Computed values

Crystal, Space group, Case, Functional, Energy of formation [eV]
Sr3Ga3Ge2TaO14, P321, "neutral oxygen-site vacancy (VO) (next to 1 Ga and 1 Ge), vs. pure elements, 46 atoms/cell", r2SCAN, 4.08